Computed values

Ge₂SeS₃ in Cm, monoclinic
functional: r2SCAN and r2SCAN+rVV10
highest infrared-active longitudinal optical mode frequency: 441 cm⁻¹

Na₂BSO₄F₃ in P1̄, triclinic
functional: r²SCAN
highest infrared-active longitudinal optical mode frequency: 1291 cm⁻¹

KIrF₆ in R3̄, rhombohedral
functional: r2SCAN and HSE06
highest infrared-active longitudinal optical mode frequency: 678 cm⁻¹

Ba₈CaB₆N₁₂ in Pm3̄m, cubic
functional: r²SCAN
remark: has imaginary modes
highest infrared-active longitudinal optical mode frequency: 1739 cm⁻¹

NiCN₂ in P6₃/mmc, hexagonal
functional: r2SCAN and HSE06
highest infrared-active longitudinal optical mode frequency: 2218 cm⁻¹

double perovskite La₂FeCrO₆ in P2₁/c, monoclinic
functional: r2SCAN+U and HSE06
highest infrared-active longitudinal optical mode frequency: 678 cm⁻¹

Rb₂Li₅B₇O₁₄ in Ama2, orthorhombic
functional: r²SCAN
highest infrared-active longitudinal optical mode frequency: 1539 cm⁻¹

Th(SO₄)(TeO₃) in P2₁/c, monoclinic
functional: r2SCAN and r2SCAN+rVV10
highest infrared-active longitudinal optical mode frequency: 1263 cm⁻¹

Sr2CaAl2P4 in C2/m
functional: r²SCAN
highest infrared-active longitudinal optical mode frequency: 477 cm⁻¹

Sr₄SnS₅ in I4, tetragonal
functional: r2SCAN and r2SCAN+rVV10
highest infrared-active longitudinal optical mode frequency: 290 cm⁻¹

Cu₂CdSiTeSe₃ in Cm, monoclinic
functional: r²SCAN
highest infrared-active longitudinal optical mode frequency: 405 cm⁻¹

La4Ni3O8 in I4/mmm
functional: PBEsol+U
highest infrared-active longitudinal optical mode frequency: 578 cm⁻¹

BaPdS₂ in Cmcm, orthorhombic
functional: r2SCAN and r2SCAN+rVV10
highest infrared-active longitudinal optical mode frequency: 334 cm⁻¹

AgCSO3F3 in R-3
functional: r2SCAN and r2SCAN+rVV10
highest infrared-active longitudinal optical mode frequency: 1267 cm⁻¹

Na₂SeO₃ in P2₁/c, monoclinic
functional: r²SCAN
highest infrared-active longitudinal optical mode frequency: 811 cm⁻¹

MgCdTe₂ in Pmn2₁, orthorhombic
functional: r2SCAN and r2SCAN+rVV10
highest infrared-active longitudinal optical mode frequency: 275 cm⁻¹